{"formula": "cubic Mo1 Si1 Ti1", "sg": "F4̄3m", "xc": "r2SCAN", "electronic density of states near the Fermi level (within about 0.2 eV) [states/eV per atom]": 0.838, "Fermi-surface average of v_F [10⁵ m/s]": 2.268}
{"formula": "CsBaSb4", "sg": "Pm", "xc": "PBE+D3", "electronic density of states near the Fermi level (within about 0.2 eV) [states/eV per atom]": 0.298}
{"formula": "orthorhombic C2 Ta1 Ti1", "sg": "Pmmn", "case": "under +1.5% shear between [001] and [100]", "xc": "PBEsol", "electronic density of states near the Fermi level (within about 0.2 eV) [states/eV per atom]": 0.298, "strain energy E_s [meV atom⁻¹]": 2.002, "shear stress σ_s [GPa]": 4.027}
{"formula": "tetragonal Pb1 S1 Se1 Zn1", "sg": "P4/mmm", "case": "under 6 GPa", "xc": "r2SCAN", "electronic density of states near the Fermi level (within about 0.2 eV) [states/eV per atom]": 0.180, "Fermi-surface average of v_F [10⁵ m/s]": 7.948}
{"formula": "TiNbCSi", "sg": "R3m", "case": "on the lattice of HfNbCSi", "xc": "vdW-DF-cx", "electronic density of states near the Fermi level (within about 0.2 eV) [states/eV per atom]": 0.767, "Fermi-surface average of v_F [10⁵ m/s]": 3.204}
{"formula": "tetragonal Au1 Cu2", "sg": "I4/mmm", "case": "uniaxial strain ε = +1% along [110]", "xc": "PBEsol", "electronic density of states near the Fermi level (within about 0.2 eV) [states/eV per atom]": 0.299, "Fermi-surface average of v_F [10⁵ m/s]": 10.27, "strain energy E_s [meV atom⁻¹]": 0.448, "σ (uniaxial, tension positive) [GPa]": 1.048}
{"formula": "tetragonal Ge1 Ni6 Si1", "sg": "P4/mmm", "case": "uniaxial strain ε = -1% along [001]", "xc": "PBE", "remark": "doubtful", "electronic density of states near the Fermi level (within about 0.2 eV) [states/eV per atom]": 0.487}
{"formula": "tetragonal Ge2 Zn3", "sg": "P4/mbm", "case": "same cell size and shape as Hf₃Ge₂", "xc": "r2SCAN", "remark": "doubtful", "electronic density of states near the Fermi level (within about 0.2 eV) [states/eV per atom]": 0.436}
{"formula": "Ag2InSn", "sg": "P-6m2", "case": "+1.5% uniaxial strain along [0001]", "xc": "r2SCAN", "electronic density of states near the Fermi level (within about 0.2 eV) [states/eV per atom]": 0.375}
{"formula": "CrPd3", "sg": "R-3m", "xc": "PBE", "remark": "not the ground state", "electronic density of states near the Fermi level (within about 0.2 eV) [states/eV per atom]": 1.218, "Fermi-surface average of v_F [10⁵ m/s]": 3.147, "spin polarization near the Fermi level [%]": 24.53, "maximum local spin moment [Bohr magnetons]": 1.044}
{"formula": "RuPI", "sg": "P-6m2", "xc": "optB88-vdW", "electronic density of states near the Fermi level (within about 0.2 eV) [states/eV per atom]": 1.346}
{"formula": "hexagonal C1 Hg2 Na2 Se1", "sg": "P6̄m2", "xc": "LDA (VWN)", "electronic density of states near the Fermi level (within about 0.2 eV) [states/eV per atom]": 0.274}
{"formula": "tetragonal Al3 Rh1 Ru4 Ti2", "sg": "P4mm", "case": "biaxially strained by -2.25% in the (110) plane", "xc": "PBEsol", "electronic density of states near the Fermi level (within about 0.2 eV) [states/eV per atom]": 0.469, "mean in-plane stress (negative in compression) [GPa]": -10.76}
{"formula": "tetragonal Ba2 Hf1 P4 Zr1", "sg": "P4mm", "case": "biaxially strained by +2% in the (001) plane", "xc": "PBEsol", "remark": "doubtful", "electronic density of states near the Fermi level (within about 0.2 eV) [states/eV per atom]": 0.076}
{"formula": "HfMoN2", "sg": "Pnnm", "case": "+1% uniaxial strain along [010]", "xc": "PBEsol", "electronic density of states near the Fermi level (within about 0.2 eV) [states/eV per atom]": 0.404, "strain energy E_s [meV atom⁻¹]": 1.955, "σ (uniaxial, tension positive) [GPa]": 6.320}
{"formula": "AuIn4", "sg": "Ccce", "xc": "PBEsol", "electronic density of states near the Fermi level (within about 0.2 eV) [states/eV per atom]": 0.376}
{"formula": "cubic Al1 Ir3", "sg": "Pm3̄m", "xc": "LDA", "electronic density of states near the Fermi level (within about 0.2 eV) [states/eV per atom]": 1.038, "Fermi-surface average of v_F [10⁵ m/s]": 3.359}
{"formula": "S1 Se1 Ta1", "case": "two-dimensional (2D) nanosheet, same cell size and shape as MoSSe", "xc": "MS2", "electronic density of states near the Fermi level (within about 0.2 eV) [states/eV per atom]": 0.810}
{"formula": "cubic Al1 Sc1", "sg": "Fd3̄m", "xc": "rev-vdW-DF2", "remark": "doubtful", "electronic density of states near the Fermi level (within about 0.2 eV) [states/eV per atom]": 1.270}
{"formula": "orthorhombic Mo5 Ta3", "sg": "Pmmm", "case": "biaxially strained by +3% in the (010) plane", "xc": "BLYP", "electronic density of states near the Fermi level (within about 0.2 eV) [states/eV per atom]": 0.604}
{"formula": "hexagonal Ag1 Al2 Cu1", "sg": "P6̄m2", "xc": "PBEsol", "electronic density of states near the Fermi level (within about 0.2 eV) [states/eV per atom]": 0.311, "Fermi-surface average of v_F [10⁵ m/s]": 8.298, "arithmetic mean of the Voigt and Reuss shear moduli [GPa]": 35.20, "Hill Young's modulus E_H [GPa]": 95.50, "c11 [GPa]": 145.3, "c12 [GPa]": 99.82}
{"formula": "hexagonal Ni₂In", "sg": "P6₃/mmc", "case": "under 8 GPa", "xc": "rev-vdW-DF2", "electronic density of states near the Fermi level (within about 0.2 eV) [states/eV per atom]": 0.636}
{"formula": "Pt2Ni2GeSi3", "sg": "Pm", "case": "-0.8% biaxial strain in the (001) plane", "xc": "PBEsol", "electronic density of states near the Fermi level (within about 0.2 eV) [states/eV per atom]": 0.328, "strain energy E_s [meV atom⁻¹]": 1.609, "mean in-plane stress (negative in compression) [GPa]": -2.232}
{"formula": "W2N", "sg": "P42/mnm", "xc": "PBEsol", "electronic density of states near the Fermi level (within about 0.2 eV) [states/eV per atom]": 0.617}